Computed values

| Crystal | Symmetry | System | Method | Remark | Result |
|---|---|---|---|---|---|
| orthorhombic Ba2Pd5Ge4 | #64 | r2SCAN-optimized geometry with lattice parameters c < a < b | LAK + Boltzmann transport with a constant relaxation time | the same calculation in r2SCAN missed its lab check on Hall coefficients for a constant mean free path; so anisotropic that a polycrystal's value can lie far from the mean | low-field ordinary Hall constant at 295 K for a field applied along the a direction (positive if hole-like) -3.33 ×10⁻¹⁰ m³/C; ordinary low-field Hall coefficient RH for B ∥ b at 295 K (negative for electrons) 7.09 ×10⁻¹⁰ m³/C; weak-field ordinary Hall constant at 295 K for a c-axis field (positive if hole-like) 9.10 ×10⁻¹⁰ m³/C; directionally averaged low-field Hall coefficient R0 at T = 295 K 4.29 ×10⁻¹⁰ m³/C |
| pseudomorphic Al on bare θ-TaN(0001), ending in Ta | - | - | RPBE | the same calculation in r2SCAN+rVV10 missed its lab check on wetting | ΔEf (ML 1) per atom vs. unstrained bulk metal, negative for wetting -0.87 eV; film growth energy per atom for monolayer 2, referenced to the relaxed bulk metal -0.15 eV; film growth energy per atom for monolayer 3, referenced to the relaxed bulk metal -0.03 eV; formation energy of the first monolayer per unit area, from the bulk metal and the bare substrate -1.89 J m-2; average energy per atom to desorb the whole first monolayer as free atoms 4.03 eV |
| amorphous Al2O3 surface with OH at an areal density of 7.2 nm⁻² | - | Zn atom (in C2H5Zn; bonded to C, and to 3 O of the surface) of reacted ZnEt2 (split into C2H5Zn (on O) and C2H5 (on Al)), adsorbate coverage of 0.45 per nm² | PBEsol ΔSCF on r²SCAN+rVV10 geometries | its lab check passed, but had no case like this; one small patch, and a learned potential made the glass; the surface is metastable, as it has a lower form; its calibration, in a metal, may not carry over; other products may be lower | Zn 2p3/2 binding energy (referenced to the vacuum level of the adsorbate-free surface, calibrated to one measured line) 1026.64 eV |
| Si(111) with a monolayer of H (one on each outermost Si atom) | - | etch step (*Si)GeHF2 + HF(g) → *SiH + GeHF3(g) (HF breaking the last Ge-Si back bond), computational cell spanning 1.15 nm² in the surface plane | rev-vdW-DF2//r²SCAN+rVV10 | not checked against measurements | adsorption energy of the pre-reaction complex (negative if exothermic) -0.34 eV; energy of the separated products relative to the separated reactants 0.02 eV; reaction energy before product desorption (relative to isolated reactants) -0.14 eV; desorption energy E_des of the volatile product 0.16 eV |
| gas-phase reaction Zn(CF3)2 → Zn(CF3) + CF3 | - | - | a collision-limit estimate on CCSD(T)//PBE0-D3(BJ) | not checked against measurements | maximum possible log10 k∞ at 200 °C, k∞ in s⁻¹ -14.7; maximum possible log10 k∞ at 300 °C, k∞ in s⁻¹ -8.7; maximum possible log10 k∞ at 400 °C, k∞ in s⁻¹ -4.6 |
| beta-gallium oxide | #12 | Li_Ga–Cl_O pair, ground-state structure at each charge state q | r2SCAN | not checked against measurements | acceptor level (1-/0) above Ev 0.58 eV; rate of change with pressure of ET − EV for the (0/-1) level -6 meV/GPa; d[EC − ε(0/-1)]/dP 51 meV/GPa |
| [RhCl(CO)2]2/SiH3CH3 thermal ALD process for RhSi on Si-terminated RhSi(011) (MnP type, b < a < c setting) | - | doses: 10 Pa for 2 s then 100 Pa for 10 s, with 5 s purges | a mean-field microkinetic model on r²SCAN+rVV10//rev-vdW-DF2 (worse than guessing on published processes) | this model missed its lab check; growth from the precursor alone may be false; the model has no sink for the precursor's carbon, so any that stays limits growth; some by-products' volatility is assumed; saturation is unsure, as dense layers rebuild the surface; self-limited growth, with solid C favoured; the amount may depend on the film's assumed reach | net Rh growth per cycle at 300 °C 24 atoms/nm²; net Si growth per cycle at 300 °C 32 atoms/nm²; net Rh growth per cycle at 400 °C 28 atoms/nm²; net Si growth per cycle at 400 °C 37 atoms/nm² |
| amorphous InGaZnO4 | - | Ga atom (bonded to 4 O; 2.56 Å from the defect) at an O vacancy holding two H (charge 0; as two H on metals; the missing O was bonded to 2 In, 1 Ga and 1 Zn; nearest metals In at 2.1 Å, Zn at 2.2 Å, Ga at 2.3 Å, In at 2.6 Å and Zn at 3.0 Å) | r2SCAN | not checked against measurements; a learned potential made the glass; with the core hole its sign may differ | initial-state gallium 1s core-electron binding energy minus its mean value in the film without defects -0.05 eV; ΔEB(Ga 1s, initial state) with respect to the same site in the defect-free cell 0.01 eV |
| the reaction CH2CH* → C2H2* + H* on Al-terminated θ-CuAl2(001) | - | - | r²SCAN+rVV10//rev-vdW-DF2 | the same calculation in rev-vdW-DF2 missed its lab check | reaction barrier measured from the adsorbed reactant 1.33 eV |
| bare θ-TaN(0001), ending in Ta | - | - | rev-vdW-DF2 | - | mean d-band energy of surface-layer Ta relative to the Fermi energy 1.27 eV |
| amorphous HfO2 with 6.7 OH per nm² | - | reaction O-H* + Ru(C6H6)(chd) → O-Ru(chd)(C6H6·H)* (Ru(C6H6)(chd) = (benzene)(1,3-cyclohexadiene)ruthenium), 1.19 nm² cell | optB88-vdW//r²SCAN+rVV10 | not checked against measurements; one patch of a glass that a learned potential made | reaction energy before product desorption, relative to the separated reactants, with the surface annealed -0.42 eV |
| a-SiO2 slab with 4.1 surface OH per nm² | - | reaction O-H* + Ru(tmm)(CO)3 → O-Ru(CO)3(tmm·H)* (Ru(tmm)(CO)3 = tricarbonyl(trimethylenemethane)ruthenium) at a full inhibitor layer of CF3COOH (bound by CF3COOH + OH* → C2O2F3* + H2O; 3.4 per nm²), less one molecule per cell,, A = 1.45 nm², P = 10 Pa | transition-state theory on optB88-vdW//r²SCAN+rVV10 | not checked against measurements; from a constrained structure, not a true saddle; one patch of a glass that a learned potential made; the product can fall back, so it assumes a further step that takes 1 s; the slab has a lower form; with estimated vibrations | log10 of the site-normalised net rate (s⁻¹) at 150 °C, parallel reactions not considered -9.5; log10 of the site-normalised net rate (s⁻¹) at 250 °C, parallel reactions not considered -10.4; log10 of the site-normalised net rate (s⁻¹) at 350 °C, parallel reactions not considered -11.1 |
| gaseous SeOCl | - | name: chlorooxoselenium | ωB97X-D3(BJ) | - | zero-point energy 0.102 eV |
| clean NiSi(010) (Pnma setting, b the shortest axis) | - | surface Si atom (bonded to 4 Ni and Si, and to C of the adsorbate; 0.1 Å above the adsorbate-free surface's top heavy atom) beside intact adsorbed hexafluoroacetylacetone (enol), adsorbate coverage of 0.89 per nm² | RPBE ΔSCF on r²SCAN+rVV10 geometries | its lab check passed, but had no case like this; the thin slab distorts; the surface is metastable, as it has a lower form | binding energy Eb of the silicon 2p3/2 level with respect to the Fermi energy after calibration to one experimental line 99.60 eV; XPS chemical shift of Si 2p3/2 from the substrate component -0.08 eV |
| the reaction Al(CH3CH(CH2)CH3)I2* → AlI2* + CH3CH(CH2)CH3* on Al-terminated Al3Ta(110) | - | - | harmonic transition-state theory on optB88-vdW//rev-vdW-DF2 | the same calculation in rev-vdW-DF2 missed its lab check on barriers; no saddle was found on the path | base-10 logarithm of the forward reaction rate constant in s⁻¹ at 200 °C 8.6; base-10 logarithm of the forward reaction rate constant in s⁻¹ at 300 °C 9.6; base-10 logarithm of the forward reaction rate constant in s⁻¹ at 400 °C 10.3; log10 of the reverse rate constant in s⁻¹ at 300 °C, per site at unit coverages 13.1; reactive sticking coefficient at 300 °C (log10) 0.0 |
| wurtzite cadmium selenide | - | Ge_Cd | r²SCAN+rVV10 | this charge state isn't settled | shortest Ge–Se bond length, q = +2 2.40 Å; Ge off-site displacement, q = +2 0.01 Å |
| SiCl3CH3 adsorbed on Si-terminated IrSi(011) (axes b < a < c) | - | - | rev-vdW-DF2 | this method missed its lab check on binding energies | ΔG_ads (harmonic approximation, 200 °C, 10 Pa) 0.72 eV; ΔG_ads (harmonic approximation, 300 °C, 10 Pa) 0.96 eV; ΔG_ads (harmonic approximation, 400 °C, 10 Pa) 1.19 eV |
| Ta/Ir(111) surface alloy with 0.25 ML Ta in the top layer | - | - | r²SCAN+rVV10 | the added element's arrangement is assumed | electron work function 5.42 eV |
| monoclinic (P21/c) ZrO2 with Ti on 18.8% of the cation sites | - | stress-free, one quasi-random Zr26Ti6O64 cell | r2SCAN | not checked against measurements | tr(ε∞)/3 5.12 |
| the gas-phase ion-pair formation e⁻ + AlH(NHtBu) → AlH⁻ + NHtBu⁺ (rearranged) + e⁻ | - | - | PBE0-D3(BJ)//ωB97X-D3(BJ) | not checked against measurements | thermochemical onset at 0 K 7.47 eV |
| an adlayer of SiH on Si-terminated NiSi2(111) | - | 1.15 nm² cell | rev-vdW-DF2 | lies above a mixture of thinner and denser layers in rev-vdW-DF2 | work function at a coverage of 3.5 per nm² 4.30 eV; Δq_Bader per adsorbate (mean, negative for electron gain) at 3.5 nm⁻² 0.11 e |
| the Al vacancy on Al-terminated L10 TiAl(001) | - | ideal cut, lowest-energy termination | PBEsol + transition-state theory with r²SCAN vibrations | the same calculation in r2SCAN missed its lab check on pure metals' adatoms | decimal logarithm of the defect diffusivity in cm²/s at 300 °C -6.0; common logarithm of the surface mass-transport product δD (cm³/s) in stoichiometric material at 100 °C -25.9; common logarithm of the surface mass-transport product δD (cm³/s) in stoichiometric material at 300 °C -19.7; common logarithm of the surface mass-transport product δD (cm³/s) in stoichiometric material at 400 °C -18.0 |
| cleavage of iodine from surface-bound SiBrI3, with SiBrI2 and I both staying adsorbed, on TaSi2(10-12) terminated by silicon | - | - | RPBE//rev-vdW-DF2 | the reactant is unbound in this method, so this means little | reaction barrier measured from the adsorbed reactant 0.14 eV |
| the reaction N2H4* + Br* → NH2NH* + HBr* on W(110) | - | - | harmonic transition-state theory on optB88-vdW//rev-vdW-DF2 | the same calculation in rev-vdW-DF2 missed its lab check on barriers; a lower path, on which other bonds change too, may exist | log₁₀(k1/s⁻¹), forward step, per site with θ = 1 for each adsorbed reactant, T = 200 °C -7.5; log₁₀(k1/s⁻¹), forward step, per site with θ = 1 for each adsorbed reactant, T = 300 °C -3.7; log₁₀(k1/s⁻¹), forward step, per site with θ = 1 for each adsorbed reactant, T = 400 °C -1.1; log10 of the reverse rate constant in s⁻¹ at 300 °C, per site at unit coverages 4.4 |